Simulation summary

formula; symmetry; theory; result
LaCmO₂Br₂; P4mm; r2SCAN+rVV10; "La-site V_zz 8.29 ×10²¹ V/m²; La-site field-gradient asymmetry parameter 0.00; La NQCC (absolute value) 41.3 MHz; max. NQR freq. (La) 8.85 MHz; O-site V_zz -1.08 ×10²¹ V/m²; O-site field-gradient asymmetry parameter 0.85"
PdPt4Zn2; R-3m; r²SCAN; formation energy from the elements -0.35 eV per atom
Ag₉Al₂Sn; P4/mmm; r²SCAN; "CIELAB lightness L* 91; CIELAB red-green coordinate a* -1; b* coordinate in CIELAB colour space 14; CIELAB chroma C* 14"
Ra2NbMoO6; Fm-3m; r2SCAN+U; "Ra-site V_zz -0.014 ×10²¹ V/m²; Ra-site field-gradient asymmetry parameter 0.00; Nb-site V_zz -0.101 ×10²¹ V/m²; Nb-site field-gradient asymmetry parameter 0.00; Nb NQCC (absolute value) 0.783 MHz; max. NQR freq. (Nb) 0.130 MHz"
Ta₃Al₂N; P4₁32; r²SCAN; "unscreened plasma energy of the conduction electrons 2.03 eV; position of the lowest plasmon resonance 20.38 eV; solar absorptance α_s (opaque) 43 %; daylight transmittance of a 10 nm film 21 %; average interband contribution to Im(ε) in the 800–2500 nm range 46"
ScCu₂Ga; P6₃/mmc; r²SCAN; "shortest Cu–Ga bond length 2.51 angstrom; shortest Sc–Cu bond length 2.70 angstrom"
K₂PaF₆; P6̄2m; r²SCAN; formation energy from the elements -3.73 eV per atom
Ti6O; P-31m; r²SCAN; density of electronic states at ε_F 0.62 per eV per atom